Simulation summary

- amorphous InGaZnO₄, In atom (with a share of the trapped electrons; neighbours O at 2.12, 2.16, 2.29 and 2.34 Å; nearest metal In at 2.75 Å; 3.36 Å from the defect) at interstitial H (charge -1; as a hydroxyl; nearest metals Zn at 2.4 Å, Ga at 2.4 Å, Zn at 2.5 Å, In at 2.7 Å and In at 2.8 Å): HSE06 ΔSCF on r2SCAN geometries (remark: not checked against measurements; a learned potential made the glass; metals trap two of the electrons, and in HSE06 such forms are almost never as stable as charge +1; without the cell's charged background, about 0.2 eV higher per unit of positive charge) In 3d core-level shift (CLS) from the mean In binding energy in the pristine film -0.47 eV